Calculated properties

| compound | system | theory | remark | binding energy before reaction (negative if bound) [eV] | ΔE<sub>rxn</sub> from the separated reactants to the separated products [eV] | reaction energy at the most stable site found, from separated reactants to separated products [eV] |
|---|---|---|---|---|---|---|
| SiO<sub>2</sub>(101) surface (α-cristobalite) bearing 4.9 OH/nm² as single silanols | reaction O-SiH2(NHtBu)* + NH3 → O-SiH2(NH2)* + tBuNH2 (co-reactant's ligand exchange; following O-H* + SiH2(NHtBu)2 → O-SiH2(NHtBu)* + tBuNH2; the grafted Si is bonded to one O of the surface), lateral cell area of 1.63 nm² | r2SCAN+rVV10 | not checked against measurements | -0.68 | 0.42 | 0.15 |